Computed values

| Formula | Symmetry | System | Method | Remark | ¹⁷O HFC principal value Aii (lowest in magnitude) [MHz] | Principal component of A(¹⁷O) with the second-largest magnitude [MHz] | Largest-magnitude principal value of the ¹⁷O hyperfine tensor [MHz] | A_iso^core(¹⁷O) [MHz] |
|---|---|---|---|---|---|---|---|---|
| α-quartz SiO2 | - | (Sn_{Si} + Va_{O}) complex, charge +1, spin 1/2, about C1 symmetry, nucleus: O with 1 Si at 1.60 Å and 1 Sn at 1.94 Å, 1.94 Å from the atom with the most spin | HSE | this charge is never the stable one | -61.3 | -62.0 | -99.4 | 8.85 |
| monoclinic HfO2 | P21/c, #14 | Co_{Hf} center, charge 0, spin 5/2, about C1 symmetry, nucleus: O with 1 Co at 2.06 Å and 3 Hf at 2.12 to 2.22 Å, 2.06 Å from the atom with the most spin | HSE | a lower, rearranged state exists | -7.18 | -8.39 | -16.7 | 2.30 |